Calculated properties

Crystal & System & Theory & Result \\
\hline
CH$_2$CCH* on Al/Cu-terminated η2-CuAl(001), Miller indices in the b < c < a setting & - & rev-vdW-DF2 & minimum adsorbate–surface C–Al distance 1.96 Å; minimum adsorbate–surface C–Cu distance 2.26 Å; longest C–H bond in the adsorbed species 1.11 Å; longest C–C bond in the adsorbed species 1.44 Å \\
adsorbed Al(C$_2$H$_5$)$_2$(acac) on Ni$_2$Al$_3$(10$\bar{1}$1) with Al termination & acac: acetylacetonate & rev-vdW-DF2 & minimum adsorbate–surface C–Al distance 2.14 Å; minimum adsorbate–surface O–Al distance 1.88 Å; intramolecular Al–C bond length of the adsorbed species 1.98 Å; longest C–C bond in the adsorbed species 1.54 Å; longest Al–O bond in the adsorbed species 1.89 Å; longest C–O bond in the adsorbed species 1.49 Å \\